Crystal; Space group; Case; Functional; Remark; Result
CH3C(CH2)CH3 adsorbed on Al-terminated RuAl(100) precovered with 1.9 tmm per nm²; -; 1.07 nm² cell, tmm: trimethylenemethane; r2SCAN+rVV10//rev-vdW-DF2; the same calculation in rev-vdW-DF2 missed its lab check on clean surfaces; "adsorption energy (negative if bound) -0.60 eV; change in adsorption energy from the clean surface (positive if weaker) 0.06 eV"
the aqueous cleavage of the Si-N bond of Si(NHSiH3)2(OH)-NHSiH3 (a cluster model of silicon nitride) by F⁻ with NH4⁺; -; 3 further explicit waters, etchant at 1 mol/L, its parts already together, associative path; ωB97M-V/C-PCM//B3LYP-D4; "this method missed its lab check; the change with temperature is unreliable; a lower path may exist; ωB97M-V's Si-N barriers are far below those from measured etch rates"; log10 of the Eyring rate per bond in s⁻¹ (80 °C, 1 mol/L of preassociated etchant) -2.1
gas-phase ion-pair formation e⁻ + Cp → C5H4⁺ (SMILES [C]1C=CC=C1) + H⁻ + e⁻; -; parent molecule: cyclopentadienyl radical; B2GP-PLYP-D3(BJ)//ωB97X-D3(BJ); not checked against measurements; thermochemical threshold energy at 0 K 12.70 eV
gas-phase ligand exchange MoH2Cp2 + SiH2Cl2 → MoHCp2Cl + SiH3Cl; -; -; PW6B95-D3(BJ)//ωB97X-D3(BJ); not checked against measurements; reaction enthalpy at 298 K 28.3 kJ/mol
[Mn(NH₃)₂(H₂O)₄]^2+ + NH₃ <=> [Mn(NH₃)₃(H₂O)₃]^2+ + H₂O (aqueous); -; -; ωB97M-V/SMD//B3LYP-D4 with 12 explicit outer waters; "this method missed its lab check; the method's mean absolute error on like measurements is 1.8 log units"; "log10 of the binding constant at 25 °C 2.7; standard Gibbs energy of reaction at 25 °C -15.6 kJ/mol"
freestanding (011)-oriented HfO₂ thin film 8 cation layers thick, cut from the ferroelectric orthorhombic Pca2_1 phase; -; polar c axis, NH₂⁻ groups added to the positive face and H⁺ ions to the negative face, 1 of each per 37 Å² surface cell; r2SCAN+rVV10; not checked against measurements; "mean cation Bader charge in cation layer 1 (counted from the polarization's positive face) 2.58 e; mean cation Bader charge in cation layer 2 (counted from the polarization's positive face) 2.64 e; mean cation Bader charge in cation layer 3 (counted from the polarization's positive face) 2.66 e; mean cation Bader charge in cation layer 4 (counted from the polarization's positive face) 2.66 e; mean cation Bader charge in cation layer 5 (counted from the polarization's positive face) 2.66 e; mean cation Bader charge in cation layer 6 (counted from the polarization's positive face) 2.66 e"
bixbyite indium(III) oxide; Ia-3; Si_In, ground-state configuration in each charge state; DD-r2SCAN; not checked against measurements; "lowest principal value of the elastic dipole (positive if it expands the crystal) (charge +1, Fermi level at the valence band top) -19.6 eV; middle principal value of the elastic dipole (positive if it expands the crystal) (charge +1, Fermi level at the valence band top) -19.6 eV; highest principal value of the elastic dipole (positive if it expands the crystal) (charge +1, Fermi level at the valence band top) -14.8 eV"
4H polytype of SiC (P6₃mc) in which arsenic occupies 1.56% of the carbon sites (7.6×10²⁰ dopants per cm³); -; ordered neutral h-site dopants, 4 Si neighbors, undoped-host lattice (r2SCAN), site sym. 3m, w/o SOC; TASK on r2SCAN geometries; "the same calculation in HSE06 missed its lab check; another form is close in energy, and other methods may prefer it"; "optical effective mass along c (undoped host with as many electrons in rigid bands) 0.497 m_e; optical effective mass perpendicular to c (undoped host with as many electrons in rigid bands) 0.373 m_e"